Computed values

A Re substitutional on Ti in titanium dioxide-II (Pbcn, No. 60) (1-in-8 replacement) was studied in DFT (LDA), where its total magnetic moment per cell equals 3 μ_B and its largest single-site spin moment (m_max) equals 1.953 μ_B.